Simulation summary

Calculations on the (010) face of Ca$_2$IN$_2$ (C2/c) (film thickness 8.1 Å) with DFT-r2SCAN yield a surface energy γ of 0.5 J m⁻².